[r²SCAN] hexagonal Li2O2 (10-12) in P6_3/mmc, outermost layer O, subsurface Li, from the bulk band edges: CBM depth below vacuum = 2.53 eV
[HSE] SnB2O3F2 in P31m, N_O center: trap level E_t − E_v (0/-) = 1.47 eV, trap depth E_c − E_t (0/-) = 4.33 eV
[HSE] AlCdSbS in R3m, H_i center: trap level E_t − E_v (+/-) = 0.70 eV, trap depth E_c − E_t (+/-) = 0.34 eV
[HSE] Ti0.103Zr0.897S2 in P-3m1, random alloy: energy of the lowest conduction band near the k-point (0, 0.35, 0.33) above the valence-band top = 1.73 eV
[PBE0] cubic Y2O3 in Ia-3, interstitial O: metastable trap level E_t − E_v (0/-) = 2.83 eV, metastable trap level E_t − E_v (-/2-) = 2.04 eV
[r²SCAN with HSE06 band edges] PdCuSbS3 in P2_12_12_1, F_S center, site 4a at 0.22 0.13 0.91, in the growth that favours it most (remark: further charges may be stable): formation energy for E_F in the middle of the band gap = 1.19 eV
[r²SCAN] Fe4ScP2 in P4_2/mnm, V_P^{0} center, P-rich: ΔE_f = 3.27 eV
[HSE] wurtzite GaN in P6_3mc, nearest-neighbor Be_i–P_N pair: defect magnetic moment μ in the q = +2 state = 0 μ_B
[HSE] CaZnOS in P63mc, Al on Zn's site (remark: further charges may be stable): trap level E_t − E_v (+/-) = 4.00 eV, trap depth E_c − E_t (+/-) = 0.04 eV
[r²SCAN] MnCrAs in P4/nmm: calculated energy band gap = 0.00 eV
[r²SCAN] ordered chalcopyrite SnZnP2 (101), outermost layer a half-occupied layer of P, subsurface Zn: average surface energy = 0.90 J/m2, unoccupied surface-state position below the conduction band edge = 0.74 eV, average isotropic surface stress (positive = tensile) = 1.6 N/m
[r²SCAN] Al2YSi2 (10-10) in P-3m1, outermost layer AlSi, subsurface AlSi: work function = 4.71 eV
[r²SCAN] KAlSiO4 in P31c, (11-20) surface, ending in O over O and KAlSiO, from the bulk band edges: CBM depth below vacuum = 2.32 eV
[r²SCAN with HSE06 band edges] HgZnS2 in Cm, S on Hg's site, site 2a at 0 0 0, in the growth that favours it most (remark: further charges may be stable): formation energy for E_F in the middle of the band gap = 1.64 eV
[r²SCAN with HSE06 band edges] MgNa2Si5O12 in P2/c, Si_Mg center (remark: further charges may be stable): number of unpaired electrons per defect of charge +2 = 0.00, number of unpaired electrons per defect of charge +1 = 1, number of unpaired electrons per defect of charge 0 = 0.00
[HSE] InIBr4 in C2/c: calculated band gap energy E_g of the free-standing monolayer = 3.03 eV
[HSE] Al2AsP (001) in P-4m2, outermost layer a half-occupied layer of Al, subsurface P, from the bulk band edges: valence band maximum below the vacuum level = 5.87 eV
[r²SCAN+rVV10] In4P6S18 (10-1) in P2_1/c, outermost layer S (out of In2P2S6), subsurface PS3 (out of InP2S6), InPS3 (out of InP2S6), In2P2S5 (out of In2P2S6) and InP2S6: position of filled surface states above the valence band edge = 0.12 eV, direction-averaged surface stress (tensile positive) = 0.0 N/m
[r²SCAN with HSE06 band edges] Al2Ba2O5 in Imma, Ti_Al center, site 4a at 0 0 0, in the growth that favours it most (remark: The perfect crystal gains by a distortion that a defect or a carrier set off in another calculation, so it is probably unstable at 0 K, and these numbers are for the undistorted form; Its formation energy is below zero at every Fermi level, so either the crystal takes up this defect in bulk, or a competing phase that would limit it isn't listed): formation energy for E_F in the middle of the band gap = -1.89 eV
[r²SCAN+rVV10] Tl2PbSe2O8 (0001) in R-3m, outermost layer Tl, subsurface 3 O, from the bulk band edges: valence band maximum below the vacuum level = 6.09 eV
[r²SCAN+rVV10 with HSE06 band edges] Cs2Te3 in Cmc2_1, Br_Te center, site 8b at 0.25 0.33 0.85: free-to-bound emission linewidth at 300 K (hole capture in charge state 0) = 0.24 eV
[r²SCAN] C14 ZrAl2 in P63/mmc, (10-10) surface, ending in Zr2Al over 2 Al: change in distance of the outermost Zr atoms from the slab midplane on relaxation = -0.15 Å, change in distance of the outermost Al atoms from the slab midplane on relaxation = 0.17 Å
[r²SCAN+rVV10] ZrLa3Sb5 (10-10) in P6_3/mcm, outermost layer La, subsurface Sb: surface formation energy = 0.76 J/m2
[r²SCAN+rVV10] hexagonal antiperovskite Ba3SbN, V_Sb^{0} center, Sb-rich: ΔE_f = 4.32 eV
[r²SCAN] In3Rh2Ba2 (010) in C2/m, outermost layer In3Rh2Ba2, subsurface In3Rh2Ba2: work function = 2.73 eV
[r²SCAN+rVV10] Tm2(C2O4)3·6H2O (1-10) in P-1, outermost layer 3 H, subsurface OH2 (out of O3H2), H, 2 O, 2 O (out of O3H2) and C: surface formation energy = 0.34 J/m2
[r²SCAN] (Sc0.625Gd0.375)2O3 in Ia-3, substitutionally disordered alloy: formation enthalpy = -3.76 eV atom⁻¹
[r²SCAN+rVV10] CuAlSe2 in P42/m, (100) surface, ending in half a plane of Cu over Se: surface formation energy = 0.32 J/m2
[r²SCAN] In3Pt2 in P-3m1, V_Pt^{0} center, Pt-rich: ΔE_f = 1.54 eV
[HSE] Hg2P2Se6 in C2/c, Cl_Se center, site 8f at 0.21 0.11 0.16: trap level E_t − E_v (+/-) = 1.30 eV, trap depth E_c − E_t (+/-) = 0.60 eV
[r²SCAN] Cu3AsS4 (110) in P-43m, outermost layer Cu2S2, subsurface CuAsS2: work function = 5.60 eV
[HSE] monoclinic HfO2 in P2_1/c, nearest-neighbor O_i–S_O pair: association energy (energy cost of separating the pair) for n-type limit, E_F = E_c = 0.46 eV